With SCAN, we obtain for a $\mathrm{Na_{Mg}}$ center (site 2 of 2) in BiMgO$_3$ [R3] (site fraction 1/8) a total spin moment m$_s$ of the cell of 1 Bohr magnetons and a largest single-site spin moment (m$_{max}$) of 0.167 Bohr magnetons. Calculations on a neutral Br vacancy in BaH2O7Br2 [C2/c] (24-atom cell) with PBEsol+SOC yield a total spin moment m$_s$ of the cell of 1 Bohr magnetons, a largest single-site spin moment (m$_{max}$) of 0.345 Bohr magnetons and a largest orbital moment magnitude on any atom of 0.001 Bohr magnetons. With r2SCAN+D3(BJ), we obtain for a $\mathrm{Zn_{i}}^{×}$ center in Be$_2$S$_4$Se$_3$Zn$_5$ [R3m] (56 atoms/cell) a total spin moment m$_s$ of the cell of 0.000 Bohr magnetons and a largest single-site spin moment (m$_{max}$) of 0.000 Bohr magnetons. Calculations on a neutral At vacancy in KAt [Fm-3m] (32-atom cell) with mBEEF yield a total spin moment m$_s$ of the cell of 1 Bohr magnetons and a largest single-site spin moment (m$_{max}$) of 0.007 Bohr magnetons.